Simulation summary

Calculations on La4YSn3 (I4/mcm) with PBEsol yield a DOS within ~0.4 eV of EF of 1.057 states/eV per atom.